Computed values

Crystal & Space group & System & Functional & Result \\
\hline
CdHgSeTe & P2 & - & revPBE0 & calculated widest gap near the Fermi level 1.395 eV; calculated gap between filled and empty levels 1.395 eV \\
(100)-oriented tetragonal AlSc$_{2}$Si$_{2}$ surface & P4/mbm & 13.1-Å-thick slab & DFT (PBEsol) & surface energy 1.6 J/m2 \\
Sc2Ag2C & - & (11-20) film, about 10 Å thick (on the ordered crystal's own axes), with Lu for the outermost Sc & r2SCAN meta-GGA & work function 2.9 eV \\
GdTaO4 & P2/c & - & DFT (PBEsol) & largest spin moment on one atom 6.803 μB \\